We ran r²SCAN on HSE06 geometries on a Hg_{Al} center in alpha-Al₂O₃ (charge 0, spin 1/2, about C1 symmetry, nucleus: Hg with 6 O at 2.05 to 2.31 Å, part of the defect, 2.2 Å from the atom with the most spin) (remark: the isotropic part lacks core polarization) and found that its isotropic hyperfine constant a_iso of mercury-199 is -1052 MHz and its anisotropic ¹⁹⁹Hg hyperfine constant b (A∥ = a + 2b) is 137 MHz.
When a Hg_{Hf} center in monoclinic HfO₂ (P2₁/c) (charge -1, spin 1/2, about C1 symmetry, nucleus: Hg with 6 O at 2.12 to 2.40 Å, part of the defect, 2.21 Å from the atom with the most spin) is calculated with PBEsol on HSE06 geometries (remark: the isotropic part lacks core polarization), the isotropic hyperfine constant a_iso of mercury-199 is -703 MHz and the anisotropic ¹⁹⁹Hg hyperfine constant b (A∥ = a + 2b) is -117 MHz.